First-principles data

We ran r²SCAN on substitutional Mo on the Sn site (Mo(Sn)) in A15 Ta3Sn (sublattice concentration 1/8) and found that its substitutional energy is -0.11 eV.
When substitutional Co on the Hg site (Co(Hg)) in wurtzite-stannite Cu2HgSiS4 (sublattice concentration 1/4) is calculated with HSE, the substitutional energy is -1.29 eV.
We ran r²SCAN on substitutional Pt on the As site (Pt(As)) in enargite Cu3AsS4 (sublattice concentration 1/4) and found that its substitutional energy is 0.49 eV.
We ran GGA-PBEsol on substitutional Fe on the Li site (Fe(Li)) in antifluorite Li2O (sublattice concentration 1/32) and found that its substitutional energy is 4.64 eV.
We ran HSE on substitutional Fe on the Si site (Fe(Si)) in Mn5Si3-type Zr5Si3 (sublattice concentration 1/12) and found that its substitutional energy is 3.05 eV.
When substitutional Cl on the P site (Cl(P)) in MgPt5P [P4/mmm] (sublattice concentration 1/4) is calculated with HSE (remark: doubtful: it includes the strain energy of another functional's geometry), the substitutional energy is 5.23 eV.
We ran DFT-LDA on substitutional Ir on the Hf site (Ir(Hf)) in 1T-HfTe2 [P-3m1] (sublattice concentration 1/9) (remark: doubtful: it includes the strain energy of another functional's geometry) and found that its substitutional energy is 2.53 eV.
When substitutional N on the S site (N(S)) in LiLuS2 [R-3m] (sublattice concentration 1/14) is calculated with GGA-PBEsol, the substitutional energy is 3.11 eV.